| formula | symmetry | system | theory | remark | result |
|---|---|---|---|---|---|
| B2 PdAl | Pm-3m, no. 221 | Hg substituting for Al (Hg_Al), 1/16 substitution | AM05 | doubtful: it includes the strain energy of another functional's geometry | substitution energy E_sub 1.44 eV |
| Pd3Au2Al | Cmmm, no. 65 | Zn substituting for Pd (Zn_Pd) (13-fold site), 16.7% Zn substitution | r²SCAN | - | cell length a 4.076 Å; lattice parameter b 12.05 Å; unit-cell parameter c 7.589 Å; average of the 13 shortest interatomic distances from the doping site 2.872 Å; change in average atomic volume 0.054 % |
| La2Pd2In | P4/mbm, no. 127 | Ag substituting for Pd (Ag_Pd), 1/12 substitution | r²SCAN | - | cell length a 7.963 Å; unit-cell parameter c 3.952 Å; average of the 9 shortest interatomic distances from the doping site 3.122 Å; change in average atomic volume 0.796 % |
| CrRu3 | P-6m2, no. 187 | (11-20) surface plane, 6.7-Å-thick slab | r²SCAN | - | E_vac − EF 4.39 eV |
| YZnGa2 | P4/mmm, no. 123 | - | r2SCAN+rVV10 | - | electronic density of states near the Fermi level (within about 0.4 eV) 0.312 states/eV per atom |
| matlockite-type BaFI | - | neutral missing I atom (V_I), simulation box of 24 atoms | r²SCAN | doubtful | total spin moment ms of the cell 0.999 μ_B |
| Hf5S2Se6Te2 | P3m1 | As substituting for Te (site 1 of 2), 1 in 6 | rev-vdW-DF2 | - | electronic density of states near the Fermi level (within about 0.4 eV) 0.165 states/eV per atom |
| Mn2CoAl | F-43m, no. 216 | Li substituting for Al (Li_Al), 1/8 substitution | r²SCAN | - | cell length a 5.881 Å; average of the 8 shortest interatomic distances from the doping site 2.486 Å; change in average atomic volume -1.390 % |
| Pb3Se2Te | P2/m, no. 10 | neutral missing Pb atom (V_Pb) (site 4 of 4), simulation box of 24 atoms | r²SCAN | - | average outward displacement of the defect's nearest neighbors 0.068 Å; maximum host-atom displacement Δr_max 0.195 Å |
| BeZn2Te3 | - | (100) thin film, slab thickness ca. 8 Å, Miller indices {110} in the underlying cubic lattice, Se substitution at the outermost Te positions | HISS | - | ionization energy 6.20 eV |
| TaNi2Al5 | I4/mmm, no. 139 | (100) surface plane, 9.8-Å-thick slab | r²SCAN | - | calculated band gap Eg 0.00 eV |
| LiLa2AuO2Te2 | P-4m2, no. 115 | neutral La-on-Au antisite (La_Au), simulation box of 32 atoms | HSE | - | calculated energy gap between occupied and unoccupied states 0.768 eV |
| SrCa2Au | P4/mmm, no. 123 | - | GGA-PBEsol | - | electronic density of states near the Fermi level (within about 0.4 eV) 0.887 states/eV per atom |
| CaYIr4 | F-43m, no. 216 | neutral interstitial B atom (B_i), 24-atom cell, μi = μi(pure element) | GGA-PBEsol | - | E_form 1.54 eV |
| MnSn | P6/mmm, no. 191 | (10-11) surface plane, 7.4-Å-thick slab | GGA-PBEsol | - | net magnetization 1.26 Bohr magnetons per atom |
| Mg3Nb6O11 | P-3m1, no. 164 | Ba substituting for Mg (Ba_Mg) (6-fold site), 1/6 substitution | r²SCAN | - | cell length a 6.044 Å; unit-cell parameter c 7.847 Å; average of the 6 shortest interatomic distances from the doping site 2.500 Å; change in average atomic volume 4.917 % |
| Ti2As | P31m, no. 157 | Hf substituting for Ti (Hf_Ti) (11-fold site), 1/18 substitution | r2SCAN+D3(BJ)+SOC | doubtful: it includes the strain energy of another functional's geometry | substitution energy E_sub -0.02 eV |
| Co4NiCu | R3, no. 146 | Rh substituting for Co (Rh_Co) (next to 6 Co, 3 Cu and 3 Ni), 1/16 substitution | GGA-PBEsol | - | electronic density of states near the Fermi level (within about 0.4 eV) 1.051 states/eV per atom; spin polarisation of the electronic states near the Fermi level -61.33 %; total spin moment ms of the cell 28.04 μ_B; largest local magnetic moment (spin contribution) 1.694 μ_B |
| NiTi2O5 | Cmcm, no. 63 | neutral missing O atom (V_O) (next to 2 Ni and 2 Ti), simulation box of 48 atoms | r²SCAN | - | average outward displacement of the defect's nearest neighbors 0.050 Å; maximum host-atom displacement Δr_max 0.215 Å |
| chalcopyrite ZnSiSb2 | - | P substituting for Sb (P_Sb), 1/32 substitution | GGA-PBEsol | - | substitution energy E_sub -0.40 eV |
| Ti6C3N2 | C2/m, no. 12 | - | r²SCAN | - | cell length a 5.278 Å; lattice parameter b 9.106 Å; unit-cell parameter c 5.237 Å |
| TiWMoCo5 | Amm2, no. 38 | - | r²SCAN | - | electronic density of states near the Fermi level (within about 0.4 eV) 0.931 states/eV per atom; spin polarisation of the electronic states near the Fermi level -5.19 %; largest local magnetic moment (spin contribution) 1.316 μ_B |
| YAlN2 | P-4m2, no. 115 | Sn substituting for Al (Sn_Al), 1/8 substitution | r²SCAN | - | cell length a 3.434 Å; unit-cell parameter c 4.875 Å; average of the 4 shortest interatomic distances from the doping site 2.177 Å; change in average atomic volume 2.638 % |
| Zr2Ru3In | P4/mmm, no. 123 | Ni substituting for Ru (Ni_Ru) (next to 6 Ru and 8 Zr), 1/12 substitution | r²SCAN | - | electronic density of states near the Fermi level (within about 0.4 eV) 0.385 states/eV per atom |